DFT results

According to r2SCAN+rVV10, SrNiO3 in Pnma, orthorhombic has a calculated energy gap of 1.7 eV.
According to DD-RSH-CAM with spin-orbit coupling, AgInSi2O6 in C2/c has a calculated energy gap of 5.7 eV.
At the r²SCAN level, Tl2La4O4Te3 in I4/mmm, tetragonal shows a calculated energy gap of 0.9 eV.
At the HSE level, CdZrSn5O13 in C2/m, monoclinic shows a calculated energy gap of 2.9 eV.